First-principles data

1. near-interface V_S–F defect in an a-HfO$_2$/ML MoS$_2$ stack, 1.5 Å from interface 1, on the MoS$_2$ monolayer side: HSE06+D3(BJ) (remark: one site in one model; shallow levels aren't counted) charge state of lowest formation energy for E$_F$ at the MoS$_2$ monolayer VBM 1 e, stable defect charge at E$_C$ − E$_F$ = 0 in 1L MoS$_2$ -1 e
2. near-interface V_O–N defect in an a-SiO$_2$/ML MoS$_2$ stack, z = 1.8 Å into amorphous SiO$_2$, with z = 0 at interface 1: r2SCAN+rVV10 (remark: one site in one model; shallow levels aren't counted) charge state of lowest formation energy for E$_F$ at the MoS$_2$ monolayer VBM 0.00 e, stable defect charge at E$_C$ − E$_F$ = 0 in 1L MoS$_2$ -1 e